Computed values

formula; space group; system; method; remark; result
cubic CoCrTi2; Fm-3m, cubic; (110) face, thickness t = 8.4 Å; GGA-PBEsol; -; workfunction 4.5 eV
tetragonal Ga3In; P4mm, tetragonal; -; r2SCAN meta-GGA; -; electronic DOS in a window of about ±0.4 eV centered on the Fermi energy 0.367 states/eV per atom
Sc3As2Te; P63/mmc; Br substituting for Te, 1 in 8; r2SCAN meta-GGA; -; electronic DOS in a window of about ±0.4 eV centered on the Fermi energy 0.319 states/eV per atom
RuCo3Ge3Si; R3; neutral Ge-on-Ru antisite, 32-atom cell, from the pure elements; vdW-DF2; doubtful: it includes the strain energy of another functional's geometry; defect formation enthalpy ΔH_f 3.7 eV
tetragonal Pt6SnTi; P4/mmm, tetragonal; substitutional In impurity at the Sn site, 1 out of 4; HSE06 hybrid DFT; -; electronic DOS in a window of about ±0.4 eV centered on the Fermi energy 0.295 states/eV per atom
trigonal CN6NbW6; P3m1, trigonal; -; optB86b-vdW; -; electronic DOS in a window of about ±0.4 eV centered on the Fermi energy 0.432 states/eV per atom
Pb4Sn4Se5STe2; Fmm2; -; AM05; doubtful: it includes the strain energy of another functional's geometry; E_form -0.5 eV atom⁻¹
monoclinic Al3Co6Ni2Pt; C2/m, monoclinic; neutral Ni vacancy, 24-atom simulation cell, with respect to the elemental phases; HSE06 hybrid DFT; doubtful: it includes the strain energy of another functional's geometry; defect formation enthalpy ΔH_f 0.0 eV
LaMg8; -; (110) thin film, slab thickness ca. 14 Å, Miller indices {100} referred to the underlying cubic lattice; r2SCAN meta-GGA; -; electronic DOS in a window of about ±0.2 eV centered on the Fermi energy 0.598 states/eV per atom
orthorhombic BrNb24Te7; Cmmm, orthorhombic; large pair separation; r2SCAN meta-GGA; -; minimum Br–Br separation 7.446 Å
hexagonal GaPtZr; P-62m, hexagonal; -; DFT-LDA; -; electronic DOS in a window of about ±0.4 eV centered on the Fermi energy 0.383 states/eV per atom
triclinic As7Ga3In4; P1, triclinic; neutral As on the Ga site (site 2 of 3), 28-atom host supercell; r2SCAN meta-GGA; -; calculated energy gap between occupied and unoccupied states 0.000 eV
Hf3Se8Ti; -; neutral Hf vacancy (site 2 of 2) in a sheet, 36-atom host supercell; r2SCAN meta-GGA; -; workfunction 6.3 eV
monoclinic AuSbSn3; P2_1/c, monoclinic; (100) face, thickness t = 9.6 Å; HSE06 hybrid DFT; -; electronic DOS in a window of about ±0.2 eV centered on the Fermi energy 0.388 states/eV per atom
rhombohedral F18GeSn2Sr3; R32, rhombohedral; -; SevenNet-l3i5+D3(BJ) (machine-learned potential); -; bulk elastic modulus 29 GPa
monoclinic As3GaIn6P4; Cm, monoclinic; -; HISS; -; "calculated largest gap near E_F 1.103 eV; calculated energy gap between occupied and unoccupied states 1.103 eV"
monoclinic Nb5P8Ta3; Cm, monoclinic; -; r2SCAN meta-GGA; -; "lattice parameter a 15.19 Å; lattice constant b 3.333 Å; cell length c 11.90 Å"
cubic HfMoZnZr; F-43m, cubic; -; GGA-PBEsol; -; E_form -0.1 eV atom⁻¹
rhombohedral zirconium(IV) nitride; R-3m, rhombohedral; substitutional O impurity at the N site (3-fold site), 1 out of 28; r2SCAN meta-GGA; -; "lattice parameter a 3.434 Å; cell length c 25.39 Å; ⟨d⟩ from the doped site to its 3 NNs 2.396 Å; relative variation of the volume per atom 0.183 %"
monoclinic CdHg5Mg4S2Se8; Pm, monoclinic; -; HSE06 hybrid DFT; -; "onset of the high-absorption region (α ≥ 10/μm) 2.331 eV; R(589 nm) 22.41 %; refractive index at 589 nm 2.728; extinction coefficient at 589 nm 0.405; refractive index at 193 nm 2.488; extinction coefficient at 193 nm 1.454"
tetragonal GeRu5Si4; P4/mmm, tetragonal; -; N12; doubtful: it includes the strain energy of another functional's geometry; E_form -0.7 eV atom⁻¹
Sc6P2As3Sb; C2/m; -; r2SCAN meta-GGA; -; electronic DOS in a window of about ±0.4 eV centered on the Fermi energy 0.133 states/eV per atom
monoclinic C6Nb3TaTi2; C2/m, monoclinic; (110) face, thickness t = 8.9 Å; r2SCAN meta-GGA; -; calculated band gap 0.0 eV
SrCF; C2/m; (010) surface, 6.1 Å film; GGA-PBEsol; -; ionization potential 4.4 eV